Crystal  Space group  System  Theory  Remark  Result
BiIn₂GaS₆  P2₁/m, monoclinic  Si replacing Ga, growth conditions giving the lowest defect formation energy  r²SCAN+rVV10 with HSE06 band edges  further charges may be stable  ΔH_f (E_F = E_VBM + E_g/2) 0.01 eV
B₂AsP  P4̄m2, tetragonal  C replacing As, growth conditions giving the lowest defect formation energy  r²SCAN with HSE06 band edges  -  formation energy E_f of the defect with charge 0 for a Fermi level at the top of the valence band 2.21 eV; formation energy E_f of the defect with charge -1 for a Fermi level at the top of the valence band 2.27 eV
Nb3SBr6Cl  P3m1  -  r²SCAN+rVV10  -  area-normalized exfoliation energy 17.3 meV/Å^2; exfoliation energy per atom 68 meV atom⁻¹; vacuum level difference between the two sides of the monolayer 0.84 eV; layer thickness between outermost atomic planes 3.44 Å; relaxation strain of the exfoliated layer 0.0 %
TaMo₂B₂  P4/mbm, tetragonal  neutral Ta-site vacancy, Ta-rich limit  r2SCAN  -  formation energy E_f 1.9 eV
AgCd₂AlS₄  I4̄2m, tetragonal  Al-site vacancy, growth conditions giving the lowest defect formation energy  r²SCAN with HSE06 band edges  further charges may be stable  formation energy E_f of the defect with charge -3 for a Fermi level at the top of the valence band 7.67 eV
KInBr₃  P3̄, trigonal  hole self-trapping  r²SCAN+rVV10  -  self-trapping energy 0.47 eV; level energy relative to the VBM (E − E_VBM) 1.26 eV; distortion energy E_dist 0.79 eV; activation energy for hopping 0.21 eV
ThHTeI  R3m, rhombohedral  -  r²SCAN+rVV10  -  shortest Th–H bond length 2.41 Å; shortest Th–Te bond length 3.11 Å; shortest H–I bond length 3.19 Å
La12YSn3  P4/mmm  (001) surface, ending in 2 La over LaSn, 2 La and LaSn and, on the other side, ending in LaY over 2 La  r2SCAN  -  γ_avg 0.78 J/m^2; average isotropic surface stress (positive = tensile) 0.6 N/m
Sm(IO₃)₃  P2₁/c, monoclinic  N replacing O, 4e (0.36, 0.66, 0.05), μ_i from equilibrium with the host's decomposition phases  r²SCAN with HSE06 band edges  -  formation energy E_f of the defect with charge +3 for a Fermi level at the top of the valence band 1.10 eV; formation energy E_f of the defect with charge +2 for a Fermi level at the top of the valence band 1.40 eV; formation energy E_f of the defect with charge 0 for a Fermi level at the top of the valence band 4.86 eV; formation energy E_f of the defect with charge -1 for a Fermi level at the top of the valence band 7.62 eV
(110) Y₇In₃N₂ surface  Cmmm, orthorhombic  top layer a half layer of In, then Y  r2SCAN  -  WF 3.4 eV
La₂Ni₂In  Pbam, orthorhombic  Al at infinite dilution  r2SCAN  it replaces In; with a chemical potential of -1.18 eV for the replaced atom  solution energy relative to the elemental solute -0.73 eV
Ag2CdSnS4  Pc  Cr on Sn's site  r²SCAN+rVV10 with HSE06 band edges  -  zero-phonon line (ZPL) for electron capture at q = +1 1.29 eV; lattice relaxation energy for electron capture by the +1 charge state 0.15 eV; mean phonon energy E_ph for capture of an electron by the +1 charge state 40 meV; lower bound on the Huang–Rhys factor S for electron capture in charge state +1 3.7; classical barrier for nonradiative electron capture in the +1 charge state 2.18 eV; PL peak position for radiative electron capture by the +1 charge state 1.14 eV